Crystal & System & Functional & Remark & Shortest O-Zn bond distance [angstrom] & Maximum O–Zn bond length [angstrom] \\
\hline
fluorinated w-ZnO(10$\bar{1}$0), 11.9 F nm⁻² & surface O atom (bonded to 4 Zn; 1.6 Å below the adsorbate-free surface's top heavy atom) beside intact adsorbed iPrOH, coverage = 0.75/nm2 & r2SCAN+rVV10 & the surface is metastable, as it has a lower form; a bond of the surface opens & 1.87 & 2.24 \\